First-principles data

formula & case & functional & C-Si distance in the transition state (breaking bond) [Å] & magnitude of the transition state's imaginary frequency (rigid slab) [cm-1] & net Bader charge on the adsorbate in the transition state [e] & zero-point correction to the forward barrier [eV] \\
\hline
dissociation of adsorbed SiH₃CH₃ into adsorbed CH₃ and SiH₃ on the Co/Si-terminated CoSi(100) surface bearing 4.3 PF₃ per nm² & surface cell area 1.17 nm² & rev-vdW-DF2 & 2.35 & 103 & -0.10 & -0.05 \\